Cl-covered Si(110), reaction P(SiH3)3(g) + Cl* → P(SiH3)2* + SiH3Cl(g) (exchange with a surface group; the two bonds swap partners) at a surface Si atom, 1.25 nm² cell
functional: r2SCAN+rVV10
remark: includes the strain of a crowded layer; the saddle may be that of another motion
ZPE correction to the activation barrier, relative to the adsorbed state: 0.08 eV
difference in zero-point energy between the transition state and the separated reactants: 0.08 eV

α-cristobalite SiO2(101) with 4.9 Q3 silanols per nm², etch step (*O)3Si(OH) + HI(g) → (*O)3SiI + H2O(g) (HI replacing OH), 1.63 nm^2 surface supercell
functional: r2SCAN+rVV10
ZPE correction to the activation energy from the adsorbed state: 0.11 eV
ΔZPE‡ (separated reactants → TS): 0.15 eV
ZPE contribution to the adsorption energy of the unreacted adsorbed state: 0.04 eV
zero-point vibrational energy correction to the overall reaction energy, separated reactants to separated products: 0.06 eV